Simulation summary

Crystal & System & Functional & Remark & Net Ru growth per cycle (200 °C) [atoms/nm²] & Net Ru growth per cycle (300 °C) [atoms/nm²] \\
\hline
Ru-on-Ru(10-11) thermal ALD (Ru(PhEt)(chd) → H2) & doses: 10 Pa for 2 s then 100 Pa for 10 s, with 5 s purges, PhEt: ethylbenzene, chd: 1,3-cyclohexadiene & a mean-field microkinetic model on rev-vdW-DF2 (worse than guessing on published processes) & this model missed its lab check; the model has no sink for the precursor's carbon, so any that stays limits growth; no growth of Ru, with solid C favoured; that may be false, as this functional puts deposition too far uphill & 0.00 & 0.033 \\